Calculated properties

BiMgGa2O6 [C2/c] was studied in r2SCAN, where its nearest neighbours (Ga–O) equals 1.84 Å, its nearest neighbours (Mg–O) equals 2.07 Å and its nearest neighbours (Bi–O) equals 2.11 Å.